Task: estimate the r2SCAN result for a disordered solid solution of Ti₂Al₀.₅Sn₀.₅C [P6₃/mmc].
Answer: formation energy -0.82 eV/atom

Q: What does r2SCAN give for Ti5NbC5 [C2/m]?
A: The formation energy is -0.91 eV/atom.

Task: estimate the r2SCAN result for a disordered solid solution of CuInₓSc₁₋ₓO₂ (x = 0.9) [R3̄m].
Answer: formation energy -1.45 eV/atom

Task: estimate the r2SCAN result for a random alloy of CaSn0.125Zr0.875O3 [Pnma].
Answer: formation energy -3.46 eV/atom

Task: estimate the r2SCAN+rVV10 result for BaCa3Pd [I4mm].
Answer: formation energy -0.28 eV/atom

Q: What does r2SCAN+rVV10 give for BaCuIrSr [R3m]?
A: The formation energy is -0.15 eV/atom.

Task: estimate the r2SCAN result for Cu₂Mn₃NiO₈ [R3̄m].
Answer: formation energy -1.61 eV/atom

Q: What does r2SCAN give for a disordered solid solution of Cu₂ZnSn₀.₅Ge₀.₅S₄ [Pmn2₁]?
A: The formation energy is -0.56 eV/atom.

In experiments on InSe (phase not stated), the formation enthalpy is -118 kJ/mol, or -0.6115 eV/atom (298.15 K).
Task: estimate the r2SCAN+rVV10 result for ε-InSe [P6̄m2].
Answer: formation energy -0.65 eV/atom

Task: estimate the r2SCAN result for a disordered solid solution of CuScₓGa₁₋ₓO₂ (x = 0.633) [R3̄m].
Answer: formation energy -2.17 eV/atom

Task: estimate the r2SCAN+U result for a disordered solid solution of Ca(VₓAl₁₋ₓ)₂O₄ (x = 0.25) [Pnma].
Answer: formation energy -3.23 eV/atom

Q: What does r2SCAN give for a disordered solid solution of Nb₃Te₀.₂₅Sn₀.₇₅ [Pm3̄n]?
A: The formation energy is -0.25 eV/atom.